First-principles data

formula, space group, functional, result
La4ScMg5, P4/mmm, r2SCAN meta-GGA, mean Bader charge (La) 0.61 e; mean Bader charge (Sc) 0.80 e; mean Bader charge (Mg) -0.65 e
Hg3In2S6, R3, r²SCAN+rVV10 shifted to the HSE06 gap, refractive index at long wavelengths 2.55; electronic permittivity 6.50; refractive index at 589 nm 2.75; birefringence at long wavelengths 0.065; birefringence at 589 nm 0.188; onset of direct absorption at 1 per μm 1.54 eV
Zr6CoAu2, P-62m, r2SCAN meta-GGA, states at the Fermi level 1.29 per eV per atom
MgNiIrIn, F-43m, r2SCAN meta-GGA, states at the Fermi level 0.36 per eV per atom
GaSnF4, C2/m, r2SCAN meta-GGA, mean Bader basin volume (Ga) 12.5 Å³; mean Bader basin volume (Sn) 21.9 Å³; mean Bader basin volume (F) 14.8 Å³
Ta6VOs, I4/mmm, r2SCAN meta-GGA, unscreened plasma energy of free electrons 5.66 eV; least unscreened plasma energy over polarisations 4.43 eV; lowest plasmon 22.58 eV; plasmonic quality −ε1/ε2 at 633 nm 0.03; sunlight absorbed by an opaque piece 38 %; daylight through a 10 nm film 22 %
Sm3FeGaS7, P63, r2SCAN meta-GGA, "electrons per atom (filled shells, Sm 5d) 1.8; electrons per atom (filled shells, Fe 3d) 6.4; band centre from the valence band top (filled shells, Fe 3d) -3.24 eV; electrons per atom (filled shells, Ga 4s) 0.9; band centre from the valence band top (filled shells, Ga 4s) -8.64 eV; electrons per atom (filled shells, Ga 4p) 1.7"
Sr2Pd4Ge3Bi, P-4m2, r2SCAN meta-GGA, nearest neighbours (Pd–Ge) 2.49 Å; nearest neighbours (Pd–Bi) 2.75 Å; nearest neighbours (Sr–Pd) 3.37 Å